- HfO2 with tungsten on 6.25% of its cation sites and charge-compensating vacancies on 3.12% of its cation sites, in the polar orthorhombic Pca2_1 phase, 0 GPa, one Hf29W2O64 quasirandom supercell, spatially uniform +P to −P switching, tetragonal pathway: PBEsol (remark: not checked against measurements; the tetragonal structure is distorted) switching barrier 61.6 meV per formula unit, energy of the reversed state relative to the start, with the dopants left in place 2.4 meV per formula unit, spontaneous polarization (half the charge switched along c) 54.5 μC/cm²
- wurtzite GaN with Sc on 25% of the cation sites, with the dopants filling adjacent basal planes in turn, stress-free, Ga36Sc12N48 cell, lowest unconstrained path found for polarization reversal in 48 formula units: LDA (remark: not checked against measurements) switching barrier 84.6 meV per formula unit